DFT results

clean Cu(111), ordered monolayer of the phosphonic acid C18H39O3P (R-PO(OH)2 → RPO3* + H2, R = octadecyl), areal density 5.21 nm⁻², 2-molecule supercell by optB88-vdW on rev-vdW-DF2 geometries (remark: not checked against measurements; includes a rearrangement of the surface) -> ΔE_rxn per molecule (vs uncoated surface + gas, negative if favourable) -2.65 eV
clean Mo(110), ordered monolayer of the phosphonic acid C6H7O3P (R-PO(OH)2 → RPO3H* + ½ H2, R = phenyl), areal density 3.58 nm⁻², 1-molecule supercell by r²SCAN+rVV10 on rev-vdW-DF2 geometries (remark: not checked against measurements) -> ΔE_rxn per molecule (vs uncoated surface + gas, negative if favourable) -3.21 eV, substrate workfunction (WF) before SAM deposition 4.76 eV
Al2O3(0001) (α phase, clean surface), ordered monolayer of the thiol C10H5F17S (R-SH → RS* + H*, R = 1H,1H,2H,2H-perfluorodecyl, H* on a surface anion), areal density 3.41 nm⁻², 2-molecule supercell by BEEF-vdW on rev-vdW-DF2 geometries (remark: not checked against measurements) -> ΔE_rxn per molecule (vs uncoated surface + gas, negative if favourable) -1.93 eV
clean W(110), ordered monolayer of the thiol C10H5F17S (R-SH → RS* + ½ H2, R = 1H,1H,2H,2H-perfluorodecyl), areal density 2.83 nm⁻², 1-molecule supercell by r²SCAN+rVV10 on rev-vdW-DF2 geometries (remark: not checked against measurements) -> ΔE_rxn per molecule (vs uncoated surface + gas, negative if favourable) -3.37 eV, substrate workfunction (WF) before SAM deposition 5.03 eV
clean Ru(0001), ordered monolayer of the thiol C12H10S (R-SH → RS* + ½ H2, R = biphenyl-4-yl), areal density 3.17 nm⁻², 1-molecule supercell by optB88-vdW on rev-vdW-DF2 geometries (remark: not checked against measurements) -> ΔE_rxn per molecule (vs uncoated surface + gas, negative if favourable) -2.96 eV
adsorbate-free monoclinic HfO2(-111) surface, ordered monolayer of the thiol C6HF5S (R-SH → RS* + H*, R = pentafluorophenyl, H* on a surface anion), areal density 2.29 nm⁻², 1-molecule supercell by optB88-vdW on rev-vdW-DF2 geometries (remark: not checked against measurements) -> ΔE_rxn per molecule (vs uncoated surface + gas, negative if favourable) -2.27 eV
uncoated Cu2O(111) substrate, ordered monolayer of the thiol C12H26S (R-SH → RS* + H*, R = dodecyl, H* on a surface anion), areal density 3.23 nm⁻², 1-molecule supercell by optB88-vdW on rev-vdW-DF2 geometries (remark: not checked against measurements; a non-stoichiometric surface may be more stable; includes a rearrangement of the surface) -> ΔE_rxn per molecule (vs uncoated surface + gas, negative if favourable) -3.00 eV
bare (101) surface of anatase TiO2, ordered monolayer of the carboxylic acid C3H6O2 (R-COOH → RCOO* + H*, R = ethyl, H* on a surface anion), areal density 3.45 nm⁻², 2-molecule supercell by r²SCAN+rVV10 on rev-vdW-DF2 geometries (remark: not checked against measurements) -> ΔE_rxn per molecule (vs uncoated surface + gas, negative if favourable) -1.58 eV
bare TiN(100), ordered monolayer of the thiol C2H6S (R-SH → RS* + ½ H2, R = ethyl), 3.74 molecules per nm², 1 per cell by BEEF-vdW on rev-vdW-DF2 geometries (remark: not checked against measurements) -> ΔE_rxn per molecule (vs uncoated surface + gas, negative if favourable) -0.93 eV, substrate workfunction (WF) before SAM deposition 3.15 eV